Simulation summary

When CsTaB2O6 [Amm2] is calculated with r²SCAN, the computed band gap E_g is 3.83 eV.
When Hf2Ta3C3N2 [I4/mmm] is calculated with r²SCAN, the mass per unit volume is 14.11 g/cm3, the atomization energy per atom is 8.06 eV/atom and the total density of states (TDOS) at E_F is 0.32 per eV per atom.
We ran r2SCAN+rVV10 on Co(NH3)(NH2)Cl [P1] and found that its heat of formation is -0.48 eV/atom.
When CrAs2O7 [P1] is calculated with r²SCAN, the heat of formation is -1.47 eV/atom.